Simulation summary

PBEsol ΔSCF on r2SCAN+rVV10 geometries run on bare TiN(100) surface, Cl atom (bonded to Ti of the surface; one of 2 alike) of reacted Cl2 (split into 2 × Cl (on Ti)), at a coverage of 0.86/nm² (remark: not checked against measurements; other products may be lower) finished: core-level Cl 2p3/2 binding-energy shift (relative to Cl bonded to Cl in gaseous Cl2, after adding the adsorbate-free surface's work function) = -7.05 eV
GGA-PBEsol run on 4-atom Au cluster on Ru(0001), with a full layer of H in fcc hollows, minimum-energy configuration found, non-reacted with the surface (remark: the same calculation in r2SCAN+rVV10 missed its lab check) finished: energy per atom relative to the bulk metal = 0.81 eV, binding energy per atom against free atoms (positive if bound) = 2.93 eV
r2SCAN+rVV10//rev-vdW-DF2 run on the reaction CH3CCH* + O* → CH2CCH* + OH* on W(110) (remark: not checked against measurements) finished: reaction energy (each species adsorbed separately) = 1.44 eV
transition-state theory on r2SCAN+rVV10 run on amorphous SiO2 with 4.1 OH per nm², bis(tert-butylimido)bis(dimethylamido)molybdenum adsorbed on a full inhibitor layer of bis(dimethylamino)dimethylsilane (bound by SiMe2(NMe2)2 + H* → SiC4H12N* + C2H7N; 2.1 per nm²), less one molecule per cell,, 1.45 nm² cell (remark: not checked against measurements; one patch of a glass that a learned potential made; the reference layer relaxed to a lower form; the slab has a lower form; with estimated vibrations) finished: Arrhenius activation energy of molecular desorption (250 °C) = 0.77 eV, log10 of the prefactor of molecular desorption in s⁻¹ (250 °C) = 19.7, log10 of the rate constant of molecular desorption in s⁻¹ (150 °C) = 10.5, log10 of the rate constant of molecular desorption in s⁻¹ (250 °C) = 12.3
ωB97X-D3(BJ) run on gaseous ScBr⁻, doublet, anion of: scandium monobromide finished: Hirshfeld charge on the Sc atom = -0.56 e, Hirshfeld charge on the Br atom = -0.44 e, Hirshfeld spin population on the Sc atom = 0.99, Hirshfeld spin population on the Br atom = 0.01
r²SCAN run on Mg2Ir5ZnB2 [P4/mbm], cell and coordinates from the r²SCAN meta-GGA finished: mean Fermi velocity = 7.40 ×10⁵ m/s
r²SCAN run on low-density a-InGaZnO4 model with ρ = 5.24 g·cm⁻³, O atom (neighbours Ga at 1.82 Å (which has 3 O), Ga at 1.94 Å (5 O), In at 2.08 Å (6 O); 2.68 Å from the defect) at interstitial H (charge -1; as H on metal; nearest metals Ga at 1.6 Å, Zn at 1.7 Å, In at 3.3 Å, Ga at 3.4 Å and In at 3.4 Å) (remark: not checked against measurements; a learned potential made the glass; usually not the lowest form at this charge; without the cell's charged background, about 0.2 eV higher per unit of positive charge; with the core hole its sign may differ) finished: initial-state O 1s binding-energy shift (relative to its element's mean in the defect-free film) = -0.47 eV, initial-state O 1s binding-energy shift (relative to the same atom without the defect) = -0.53 eV
DD-PBE0 on HSE06 geometries run on monoclinic hafnium dioxide, N_i center, q = +2, S = 1/2, approximately C1 symmetry finished: net spin on all the Hf atoms = 0.01 electrons, net spin on all the N atoms = 0.67 electrons, net spin on all the O atoms = 0.31 electrons